{"compound": "CaGeTe₂", "space_group": "Imma, orthorhombic", "method": "hybrid DFT (HSE06)", "ΔE vs. R-3m order [meV/atom]": -6.947}
{"compound": "Na2BrI", "space_group": "P4/mmm", "system": "P2/m order with 67% unlike pairs", "method": "RPA@r²SCAN", "ΔE vs. R-3m order [meV/atom]": 12.36}
{"compound": "Y5Ti3N8", "space_group": "R-3m", "system": "C2/m order with 50% unlike pairs", "method": "DFT (LDA)", "remark": "doubtful: it includes the strain energy of another functional's geometry", "ΔE vs. R-3m order [meV/atom]": -0.047}
{"compound": "La₂AsBi", "space_group": "Imma, orthorhombic", "method": "DFT (PBEsol)", "ΔE vs. R-3m order [meV/atom]": 28.02}
{"compound": "L10 AuPd", "method": "EAM (force field)", "ΔE vs. R-3m order [meV/atom]": -10.60}
{"compound": "ordered Zr₀.₂₅Ti₀.₇₅S₂", "space_group": "P2/m, monoclinic", "method": "DFT (LDA)", "remark": "doubtful: it includes the strain energy of another functional's geometry", "ΔE vs. R-3m order [meV/atom]": 3.024}
{"compound": "Sn₂AgSb", "space_group": "R-3m, rhombohedral", "system": "P2/m order with 50% unlike pairs", "method": "PET-MAD-S 1.6 (machine-learned potential)", "ΔE vs. R-3m order [meV/atom]": -0.374}
{"compound": "SnGeSe2", "space_group": "Fd-3m", "method": "optB88-vdW", "remark": "doubtful: it includes the strain energy of another functional's geometry", "ΔE vs. R-3m order [meV/atom]": 0.044}
{"compound": "LuLaP₂", "space_group": "P4/mmm, tetragonal", "system": "P2/m order with 67% unlike pairs", "method": "MACE-MPA-0 (machine-learned potential)", "ΔE vs. R-3m order [meV/atom]": 84.75}
{"compound": "BiAu₂AgBa₄", "space_group": "R3m, rhombohedral", "system": "R3m order with 50% unlike pairs", "method": "hybrid DFT (HSE06)", "remark": "doubtful: it includes the strain energy of another functional's geometry", "ΔE vs. R-3m order [meV/atom]": 0.815}
{"compound": "Sb₂AsTe", "space_group": "P2/m, monoclinic", "system": "P2/m order with 67% unlike pairs", "method": "PET-MAD-S 1.6 (machine-learned potential)", "remark": "doubtful", "ΔE vs. R-3m order [meV/atom]": 64.57}
{"compound": "PdPt₃Se₈", "space_group": "C2/m, monoclinic", "method": "CHGNet 0.3.0 (machine-learned potential)", "remark": "doubtful: it includes the strain energy of another functional's geometry", "ΔE vs. R-3m order [meV/atom]": -0.364}